DFT results

Task: estimate the rev-vdW-DF2 with HSE06 band edges result for an interstitial Pd atom in orthorhombic Sb2Se3 [Pnma] (chemical potentials referenced to the elemental phases) (remark: a lower state may be missing; not checked against measurements).
Answer: defect formation enthalpy with the Fermi energy at midgap 0.38 eV and defect charge state q (EF at midgap) 0.00 e